Computed values

When Ni2B in I4/mcm (+1% biaxial strain in the (001) plane) is calculated with rev-vdW-DF2, the average DOS within approximately ±0.2 eV of the Fermi level is 0.638 states/eV per atom. When SrMg2TeO6 in R-3 is calculated with MACE-MPA-0+D3(BJ) (machine-learned potential), the G_VRH is 71.61 GPa, the E_VRH is 182.0 GPa, the C11 is 237.5 GPa, the C12 is 88.71 GPa, the C13 is 71.53 GPa and the C33 is 252.6 GPa. We ran r²SCAN-L on MgHgTe₂ in Pmn2₁ and found that its directionally averaged hole effective mass (harmonic mean) is 0.600 m_e. When MoW₃O₈ in Pm3̄m is calculated with HSE06 (remark: doubtful), the directionally averaged hole effective mass (harmonic mean) is 0.920 m_e. We ran AM05 on InGa₃As₄ in Pmm2 (ε_biax = +0.5% in the (010) plane) and found that its E_strain is 0.515 meV atom⁻¹ and its average in-plane normal stress (+ tensile, − compressive) is 0.635 GPa. When BaNaAuF6 in C2 is calculated with r2SCAN, the ρ_calc is 5.081 g cm⁻³, the ⟨d_NN⟩ is 2.088 Å, the lattice parameter along the a axis is 7.669 Å, the b-axis lattice constant is 5.953 Å, the c is 7.753 Å and the cell angle beta (conventional cell) is 119.5 degrees. When In₃AlAs₃P in Pmm2 is calculated with r2SCAN, the computed bandgap is 0.76 eV. When rutile SnO2 in P42/mnm (+1% biaxial strain in the (100) plane) is calculated with r2SCAN, the computed E_g (direct) is 1.621 eV. Experiment gives unstrained SnO2 (rutile, P42/mnm) a band gap of 3.6 eV (single crystal). We ran LDA on Ba3SiSe3SO in Cm (remark: doubtful) and found that its average electron effective mass is 0.85 m_e. When MgCd3S2Se2 in R3m is calculated with PBEsol, the formation enthalpy is -0.77 eV per atom. When Ti₃V₃C₂N₄ in P3m1 is calculated with PBEsol, the bulk modulus is 311 GPa. We ran GFN1-xTB (tight binding) on Al₈As₇Sb in P4̄m2 and found that its C44 is 35.84 GPa, its ν_VRH is 0.329, its calculated Vickers hardness (empirical relation) is 3.951 GPa, its polycrystalline longitudinal sound velocity is 5.041 km s⁻¹, its transverse wave speed c_T in a polycrystalline solid is 2.543 km s⁻¹ and its Debye characteristic temperature from elastic data is 302.4 K. When In3AsSb2 in P-3m1 is calculated with HSE06, the computed bandgap is 0.00 eV. When Mg6Ir2Au in P-3m1 is calculated with HSEsol, the average DOS within approximately ±0.2 eV of the Fermi level is 0.336 states/eV per atom. When MnP-type platinum monogermanide (+3% equibiaxial strain in (001), other strain components zero) is calculated with PET-OMat-S (machine-learned potential), the E_strain is 28.14 meV atom⁻¹ and the average in-plane normal stress (+ tensile, − compressive) is 8.099 GPa. We ran AK13 on CsMg₂Cd₂Bi₃ in P4mm and found that its average electron effective mass is 0.19 m_e.